First-principles data

Formula  Space group  System  Theory  Result
SrRhF6  R-3m  -  SevenNet-0 (machine-learned potential)  volume per atom 13.8 Å³/atom
BaPdS3  P6_3/mmc  -  N12  volume per atom 22.3 Å³/atom
Sr2CdPBi  Cmc2_1  on the lattice of Ca2CdPBi  DFT-PBEsol  mean NN distance 2.836 Å; average first-shell bond length around the Sr site 3.256 Å
tetragonal MoB  -  -4.5% uniaxial strain along [001]  DFT (r2SCAN)  average transverse strain 1.227 %